Computed values

* amorphous GaZnO_x (Ga/Zn = 5/1), Ga atom (bonded to 4 O; 2.81 Å from the defect) at an O vacancy with one H 2.8 Å away (charge -1; as H on metal; the missing O was bonded to 3 Ga; the metals nearest to the vacant site are Ga at 1.5 Å, Ga at 1.6 Å, Ga at 2.3 Å, Ga at 2.9 Å and Ga at 3.1 Å): r2SCAN meta-GGA (remark: such values missed their lab check; a learned potential made the glass; metals trap two of the electrons) quadrupole coupling C_Q of ⁷¹Ga -19.4 MHz, field-gradient asymmetry η 0.68
* surface reaction HfNBr2(ads) + H(ads) → HfNBr(ads) + HBr(ads) on Hf/N-terminated HfN(100): optB88-vdW//rev-vdW-DF2 (remark: the same calculation in rev-vdW-DF2 missed its lab check; freeing the products takes more than this barrier; a much lower path may exist; the path's real top is probably higher; only an estimate, as no saddle converged; a reactant or product has no intact minimum) activation barrier from the separately adsorbed reactants 3.23 eV
* 4H-SiC (#186), Ti_Si-Mg_Si complex, most stable configuration of each charge state: DD-r2SCAN (remark: the spin is unsure; not checked against measurements) relaxation volume (charge 0) 12.8 Å³, slope of the formation energy with tensile biaxial strain in the (001) plane (charge 0) -346 meV/%, slope of the formation energy with tensile strain under uniaxial stress along [100] (charge 0, minimum over orientations) -157 meV/%, slope of the formation energy with tensile strain under uniaxial stress along [100] (charge 0, maximum over orientations) -117 meV/%
* H-covered Ge(111), reaction CH3(g) + H* → CH4(g) (abstraction by a radical) at a surface Ge atom, 1.25 nm² cell: r2SCAN+rVV10 (remark: this method missed its lab check on barriers; no saddle was found) activation barrier (from the start of the path) 0.00 eV
* the reaction Si3H8* → SiH3SiHSiH3* + H* on Ni/Si-terminated NiSi(111) precovered with 8.6 CO per nm², 1.16 nm² cell: RPBE//rev-vdW-DF2 (remark: the surface itself rearranges; the barrier may be too high, as the path starts above the reactants' lowest state; the layer rearranges into a higher form than its reference, and a lower one may exist; the reactant is unbound in this method, so this means little) activation barrier from the adsorbed reactant 2.68 eV
* MgO (Fm-3m), Ga on Mg's site next to Sc on Mg's site, in its lowest form at each charge: HSE06 hybrid DFT (remark: the pair may not be bound; not checked against measurements) change in formation energy at a hydrostatic volume change of -1.5% (charge +2, Fermi level at the valence band top) 87 meV, change in formation energy at a hydrostatic volume change of +1.5% (charge +2, Fermi level at the valence band top) -81 meV, change in formation energy at -2% biaxial strain in the (001) plane in the most favourable orientation (charge +2, Fermi level at the valence band top) 263 meV, change in formation energy at +2% biaxial strain in the (001) plane in the most favourable orientation (charge +2, Fermi level at the valence band top) -99 meV, change in formation energy at -1% strain under uniaxial stress along [110] in the most favourable orientation (charge +2, Fermi level at the valence band top) 102 meV, change in formation energy at +1% strain under uniaxial stress along [110] in the most favourable orientation (charge +2, Fermi level at the valence band top) 51 meV
* β-Si3N4(0001) slab carrying 6.0 NH2 and 6.0 NH per square nanometer, one impact of a neutral 25 eV Ar atom, incident along the normal, on a line that passes 1.55 Å from H 0.1 Å above the top and 0.40 Å from H 0.8 Å below the top, slab at 0 K, at the moment of the greatest force on the projectile: RPBE on r2SCAN geometries (remark: not checked against measurements; one trajectory, not a mean) potential energy (relative to the slab at rest and the projectile far away) 11.21 eV
* (101) surface of α-cristobalite SiO2 with a single-silanol density of 4.9 nm⁻², Si atom (in a molecule with no bond to the surface; bonded to 2 O and 2 C) of intact adsorbed SiMe2(OMe)2, adsorbed at an areal density of 0.61/nm²: HSE06 ΔSCF on r2SCAN+rVV10 geometries (remark: its lab check passed, but had no case like this) core-level Si 2p3/2 binding energy (from the vacuum level of the adsorbate-free surface, calibrated to one measured line) 107.42 eV, core-level Si 2p3/2 binding-energy shift (relative to the substrate's own line) -1.27 eV
* hydroxylated wurtzite ZnO(0001) (5.6 bridging OH/nm²), Si atom (bonded to 3 H, and to O of the surface) of intact adsorbed SiH4, adsorbed at an areal density of 0.92/nm²: r2SCAN on r2SCAN+rVV10 geometries (remark: the slab has an unscreened polarization field; at best metastable, as a reacted form is lower; a bond of the surface opens) Bader charge of Si (ground state) 2.75 e, Bader charge of Si (with the core hole, counting its charge) 2.01 e, adsorbate's gain of Bader electrons with the core hole (which overstates the charge transfer) 0.65
* amorphous In-Ga oxide (In:Ga = 3:1), O atom (bonded to 4 In at 2.08 to 2.31 Å), defect-free, quenched sample 5: r2SCAN with semicore states (remark: such values missed their lab check; a learned potential made the glass) quadrupole coupling C_Q of ¹⁷O -1.51 MHz
* monoclinic HfO2 (P21/c), Ca on Hf's site next to interstitial H, net spin 1 μB at charge -2 and 0 μB at charge -3, in a metastable form at charge -2: DD-r2SCAN (remark: one charge is never the lowest (negative U); the pair isn't bound at some charges; the host also self-traps holes; such barriers missed their lab check, and real ones can be far lower) classical capture barrier from the configuration-coordinate curves (hole capture at charge -3) 0.98 eV, Marcus capture barrier (hole capture at charge -3) 0.27 eV
* amorphous In-Ga-Zn-O (In:Ga:Zn = 2:3:1), Ga atom (bonded to 4 O; 3.87 Å from the defect) at an O vacancy holding two H (charge 0; as two H on metals; the missing O was bonded to 1 In and 2 Ga; nearest metals In at 1.9 Å, Ga at 2.0 Å, Ga at 2.5 Å, Ga at 3.2 Å and Ga at 3.6 Å): r2SCAN meta-GGA (remark: not checked against measurements; a learned potential made the glass; includes a lasting rearrangement of the glass; with the core hole its sign may differ) initial-state Ga 1s binding-energy shift (relative to its element's mean in the defect-free film) 0.11 eV, initial-state Ga 1s binding-energy shift (relative to the same atom without the defect) 0.11 eV
* OH-terminated a-InGaZnO4, reconstructed, then dosed with HF at 6.9 nm⁻², recoil ejection of GaF2 from the surface, GaF2 launched as a whole along the outward normal, its Ga having 2 bonds to surface O and lying 1.08 Å below the outermost atom, 1.16 nm² surface cell, T = 0 K: PBEsol on r2SCAN geometries (remark: not checked against measurements; a learned potential made the glass) frozen-atom removal energy (to take neutral GaF2 far away with every atom frozen) 6.82 eV
* a-Si2N2O carrying 1.7 NH2, 3.4 OH and 3.4 NH groups per square nanometre, N atom (bonded to 2 C and Hf; accepting an H bond from N; one of 4 alike) of intact adsorbed Hf(NMe2)4, adsorbed at an areal density of 0.85/nm²: PBEsol ΔSCF on r2SCAN+rVV10 geometries (remark: not checked against measurements; one small patch, and a learned potential made the glass; the surface is metastable, as it has a lower form) core-level N 1s binding-energy shift (relative to N bonded to 2 C and Hf in gaseous Hf(NMe2)4) -0.45 eV
* the reaction SiCl3F* → SiCl3* + F* on Si/Ti-terminated Ti5Si3(0001): harmonic transition-state theory on r2SCAN+rVV10//rev-vdW-DF2 (remark: the same calculation in rev-vdW-DF2 missed its lab check on barriers; run without spin, with rev-vdW-DF2's change with spin added; the program warned about an electronic state; the barrier may be too low, as DFT didn't follow the whole path) log10 of the forward rate constant in s⁻¹ (200 °C) 8.2, log10 of the forward rate constant in s⁻¹ (300 °C) 9.0, log10 of the forward rate constant in s⁻¹ (400 °C) 9.5, log10 of the backward rate constant in s⁻¹ (300 °C, per site at unit coverages) -6.4, log10 of the reaction probability per collision from the gas (300 °C) 0.0
* a 6-layer stack of MoS2 in AbA BcB AbA CaC BcB CaC stacking, sites lettered from the bottom, anions in capitals: rev-vdW-DF2 with spin-orbit coupling (remark: not checked against measurements) valence band maximum relative to the vacuum above (at Γ) -5.444 eV, share of the valence band maximum on layer 1 from the bottom 10 %, share of the valence band maximum on layer 2 from the bottom 42 %, share of the valence band maximum on layer 3 from the bottom 34 %, share of the valence band maximum on layer 4 from the bottom 11 %, share of the valence band maximum on layer 5 from the bottom 2 %
* polar Pca2₁ phase of Hf0.5Zr0.5O2 with 12.5 cat.% Ce, film orientation (111), 0% biaxial strain, single quasi-random Hf14Zr14Ce4O64 supercell, lowest unconstrained path located for switching 32 formula units: HSE06 on r2SCAN+rVV10 geometries calculated band gap (at the transition state) 4.0 eV
* transition state of the gas-phase ligand exchange Mo(CH2CHCH2)4 + SiH3N(CH3)2 → Mo(CH2CHCH2)3(N(CH3)2) + SiH3CH2CHCH2, S = 0 pathway: ωB97X-D3(BJ) Mo-C distance (breaking bond) 2.61 Å, Mo-C Mayer bond order (breaking bond) 0.36, Si-N distance (breaking bond) 1.86 Å, Si-N Mayer bond order (breaking bond) 0.72, Mo-N distance (forming bond) 2.31 Å, Mo-N Mayer bond order (forming bond) 0.38
* aqueous-phase reaction Si(OH)3-Si(SiH3)(GeH3)2 + OH⁻ (Si–Si cleavage, SiGe cluster model), associative pathway, 3 additional explicit waters, etchant concentration 1 mol/L: ωB97M-V/C-PCM//B3LYP-D4 (remark: this method missed its lab check) Gibbs energy barrier at 25 °C (largest rise from the reactants or any minimum reached first) 49.6 kJ/mol, log10 of the Eyring rate per bond in s⁻¹ (25 °C, 1 mol/L of etchant) 4.1
* surface-hydroxylated (0001) α-Al2O3 (areal density of bridging OH = 15.3 nm⁻²), O atom (in C4H10AlO4; bonded to C and O; accepting an H bond from O) of the adsorbed product of the step O-AlMe(OiPr)* + O3 → O-Al(OiPr)(OOOMe)* (earlier: AlMe2(OiPr) monomer binds at O-H and loses Me as CH4), adsorbed at an areal density of 0.73/nm²: HSE06 ΔSCF on r2SCAN+rVV10 geometries (remark: not checked against measurements; the product may have lower forms; less sure, as electrons probably drifted into a level that the hole pulls down) core-level O 1s binding-energy shift (relative to O bonded to O in gaseous O3) -3.98 eV
* gaseous MnEt(CO)5, name: pentacarbonyl(ethyl)manganese: ωB97M-V//ωB97X-D3(BJ) (remark: not checked against measurements; far from the other functionals) anion vertical detachment energy 1.69 eV
* gas-phase protolysis Ir(acac)3 + CH3OH → Ir(CH3O)(acac)2 + Hacac, Hacac: acetylacetone (enol), acac: acetylacetonate: ωB97X-D3(BJ) activation entropy at 298 K and 1 bar (from separated reactants, singlet path) -152.1 J/(mol K), zero-point contribution to the activation enthalpy (from separated reactants, singlet path) 0.9 kJ/mol
* bilayer of HfSSe (S-Hf-Se from the bottom) sliding from AbC AcB to AbC BaC stacking, site order: bottom to top, uppercase = anion: HSE06-D3(BJ) on r2SCAN+rVV10 geometries (remark: not checked against measurements) change in the electrostatic potential step (vacuum above minus below) -63.1 mV, switchable 2D polarization (half the magnitude of the change in the vertical dipole per area) 0.279 pC/m
* amorphous In-Ga-Zn-O (In:Ga:Zn = 1:3:6), O atom (bonded to 4 Zn; 3.34 Å from the defect) at interstitial H (charge +1; as a hydroxyl; nearest metals Zn at 2.5 Å, Ga at 2.7 Å, In at 2.8 Å, Zn at 3.0 Å and Zn at 3.1 Å): r2SCAN meta-GGA (remark: not checked against measurements; a learned potential made the glass; without the cell's charged background, about 0.2 eV higher per unit of positive charge; with the core hole its sign may differ) initial-state O 1s binding-energy shift (relative to its element's mean in the defect-free film) 0.36 eV, initial-state O 1s binding-energy shift (relative to the same atom without the defect) 0.09 eV
* initially clean ZrN(100) with 2.4 nm⁻² N exchanged for O, removal of one surface atom as NO(g), A = 0.84 nm² per surface cell: RPBE//r2SCAN+rVV10 (remark: not checked against measurements; an upper bound) removal energy (at the easiest site found, with any ligands taken from the surface) 8.82 eV
* the reactant complex of the gas-phase protolysis Ga(NH2)F2 + NH3 → Ga(NH2)2F + HF, singlet: ωB97X-D3(BJ) H-F distance (bond that the reaction forms) 2.69 Å, H-F Mayer bond order (bond that the reaction forms) 0.00
* AlH(CH3) on the Al/Sc-terminated (111) surface of Al3Sc at an initial I coverage of 5.2 atoms nm⁻², lateral cell area: 1.16 nm²: RPBE//rev-vdW-DF2 (remark: the same calculation in rev-vdW-DF2 missed its lab check on clean surfaces; an adsorbed state may be short-lived) change in adsorption energy from the clean surface (positive if weaker) 0.50 eV
* In on Si's site with added H near the interface of HfO2 on Si(001), 3.0 Å into the Si from interface 1, the upper (001) face of Si against HfO2: HSE06 hybrid DFT (remark: one site in one model; its depth differs with its charge; not checked against measurements) passivation reaction energy (negative if exothermic) exchanging atoms with H2 molecules (Fermi level at mid-gap of Si) -0.79 eV
* cubic Y2O3 (Ia-3), Cl on O's site, charge 0, spin 1/2, about C1 symmetry, nucleus: Y with 6 O at 2.27 to 2.34 Å, 3.62 Å from the atom with the most spin: r2SCAN on HSE06 geometries (remark: hardly checked against measurements for such a metal; the orbital term is left out, and may be large; the isotropic part lacks core polarization) isotropic ⁸⁹Y hyperfine coupling a -20.6 MHz, axial ⁸⁹Y hyperfine coupling b (A∥ = a + 2b) -1.33 MHz
* polar orthorhombic HfO2 (space group Pca2_1) with 12.5% of the cations replaced by La and 6.25% of the anions replaced by F, fully relaxed Hf28La4O60F4 supercell, one special quasi-random structure: DFT (PBEsol) (remark: not checked against measurements) mean optical permittivity 4.96
* wurtzite GaN (#186), B_Ga-B_Ga complex, charge +1, C1 symmetry, local vibrational mode: the highest of 13 found about its light atoms: HSE06 at r2SCAN's lattice (remark: further local modes may be missing) harmonic wavenumber 965 cm-1
* bilayer of ZrSSe (S-Zr-Se from the bottom) sliding from AbC AcB to AbC BaC stacking, site order: bottom to top, uppercase = anion: r2SCAN+rVV10 (remark: not checked against measurements) magnitude of the electrostatic potential step across a lone ZrSSe layer on this lattice 0.072 V, change in the electrostatic potential step (vacuum above minus below) -77.9 mV, switchable 2D polarization (half the magnitude of the change in the vertical dipole per area) 0.345 pC/m, interlayer binding energy (in AbC BaC stacking) 16.24 meV/Å², sliding barrier (out of AbC BaC stacking) 13.59 meV per unit cell, sliding barrier per area (out of AbC BaC stacking) 1.126 meV/Å²